First-principles data

At the hybrid DFT (HSE06) level, the (100) surface of MnAu2Ag [I-4m2] (6.0 Å film) shows a calculated band gap E<sub>g</sub> of 0.00 eV.
At the DFT (PBEsol) level, the Ag<sub>2</sub>BaS<sub>2</sub>SiTe<sub>2</sub> (100) surface [C2] (7.1 Å thick layer) shows a calculated band gap E<sub>g</sub> of 1.81 eV.
According to HISS, the (110) surface of MoCu [P4/mmm] (3.6 Å film) has a calculated band gap E<sub>g</sub> of 0.00 eV.
At the hybrid DFT (HSE06) level, the CaNiO<sub>3</sub> (11-20) surface [R-3c] (8.0 Å thick layer) (remark: doubtful) shows a calculated band gap E<sub>g</sub> of 0.90 eV.